Simulation summary

* tetragonal GdVO4 (gadolinium orthovanadate) (space group No. 141), (100)-plane biaxial strain: +1.5%, cell clamped out of plane: PET-OMat-S (machine-learned potential) E_strain 6.040 meV/atom, average of the two in-plane principal stresses (tension taken as positive) 4.365 GPa
* Co2Ga2Ge (space group P-3m1), +2% biaxial strain in the (0001) plane: DFT (r2SCAN) (remark: doubtful) E_strain 10.72 meV/atom
* NbSe2Cl2, isolated sheet, in-plane uniaxial ε = -2%, ⊥ shortest lattice translation: DFT (r2SCAN) E_strain 2.759 meV/atom, uniaxial stress as force per unit width (positive for tension) -1.126 N/m
* rhombohedral Tl3AsSe3 (thallium arsenic selenide) (space group No. 160), uniaxial strain ∥ [1-100]: +2.25%, transverse dimensions constant: TPSS E_strain 0.992 meV/atom, uniaxial stress (tension positive) 0.503 GPa
* monoclinic Ta8NbV5 (space group No. 6), -3% [100] uniaxial strain: MACE-MPA-0 (machine-learned potential) E_strain 4.992 meV/atom, uniaxial stress (tension positive) -3.224 GPa
* tetragonal V5Ru4Co (space group No. 123), (001)-plane biaxial strain: -2.25%, cell clamped out of plane: PET-OMat-S (machine-learned potential) E_strain 21.26 meV/atom, average of the two in-plane principal stresses (tension taken as positive) -12.09 GPa
* hexagonal SrAuAs (space group No. 187), +1.6% biaxial strain parallel to (0001): PET-OMat-S (machine-learned potential) E_strain 6.354 meV/atom, average of the two in-plane principal stresses (tension taken as positive) 2.420 GPa
* orthorhombic Fe2PdAl2B2 (space group No. 65), -2.4% biaxial strain parallel to (001): PET-OMat-S (machine-learned potential) E_strain 12.37 meV/atom, average of the two in-plane principal stresses (tension taken as positive) -8.172 GPa